Simulation summary

Crystal  Symmetry  System  Method  Remark  Result
alpha-quartz SiO2  P3221  Ge on Si's site next to interstitial K, charge +1  r2SCAN  -  Bader charge of one O atom 3.2 Å from the defect center (higher value of the 2 types at that distance) -1.43 e; Bader charge of one O atom 3.4 Å from the defect center -1.63 e; Bader charge of one Si atom 3.7 Å from the defect center 3.26 e; Bader charge of one O atom 3.7 Å from the defect center -1.63 e; Bader charge of one Si atom 3.8 Å from the defect center 3.25 e; Bader charge of one O atom 4.2 Å from the defect center -1.63 e
monoclinic HfO2  P21/c  interstitial Rh, charge +1, atom: O with 1 Rh at 2.04 Å and 3 Hf at 2.10 to 2.21 Å, 2.0 Å from the defect  r2SCAN  -  ground-state q_Bader(O) -1.23 e; defect-induced change in the Bader charge on oxygen 0.06 e
ZnGaInO4  P2/m  F_O–Li_Zn, q = 0 defect on the O lattice site having 1 Zn at d = 1.98 Å and 3 In at d = 2.15–2.17 Å, Ga/Zn row-ordered cell  r2SCAN  -  mean QTAIM charge q(O) of 3 atoms 2.3 Å from the centre of the defect -1.33 e; Bader charge of one In atom 2.9 Å from the defect center 1.95 e; mean QTAIM charge q(In) of 2 atoms 3.0 Å from the centre of the defect 1.95 e; Bader charge of one O atom 3.2 Å from the defect center -1.32 e; Bader charge of one Zn atom 3.4 Å from the defect center 1.33 e; Bader charge of one O atom 3.6 Å from the defect center -1.27 e
ZnO  -  Va_O–Va_Zn, defect charge of 0  r2SCAN  -  mean QTAIM charge q(O) of 2 atoms 2.6 Å from the centre of the defect -1.24 e; Bader charge of one O atom 2.7 Å from the defect center -1.24 e; mean QTAIM charge q(Zn) of 3 atoms 2.9 Å from the centre of the defect 1.21 e; Bader charge of one Zn atom 3.1 Å from the defect center 1.28 e; mean QTAIM charge q(Zn) of 2 atoms 3.3 Å from the centre of the defect 1.27 e; Bader charge of one Zn atom 3.4 Å from the defect center 1.27 e
monoclinic ZrO2  P21/c  Si_Zr–H_i, charge -1, atom: O with 1 Si at 1.63 Å and 2 Zr at 2.12 to 2.22 Å, 1.6 Å from the defect  r2SCAN  -  ground-state q_Bader(O) -1.51 e; defect-induced change in the Bader charge on oxygen -0.21 e
pristine (0001) facet of α-phase Al2O3  -  O atom (bonded to C, and to Al of the surface; accepting an H bond from O) of intact adsorbed hexafluoroacetylacetone (enol), adsorption density 0.73 nm⁻²  r2SCAN on r2SCAN+rVV10 geometries  at best metastable, as a reacted form is lower; a bond of the surface opens  Bader atomic charge q(O) in the electronic ground state -1.31 e; q_Bader(O) with the core hole (hole charge included) -0.74 e; screening electrons gained by the adsorbate with the core hole (Bader count, which overstates charge transfer) 0.22
rutile GeO2  P42/mnm  As on Ge's site, charge -1, atom: O with 2 Ge at 1.84 to 1.85 Å and 1 As at 2.03 Å, 2.0 Å from the defect  r2SCAN  -  ground-state q_Bader(O) -1.26 e; defect-induced change in the Bader charge on oxygen 0.03 e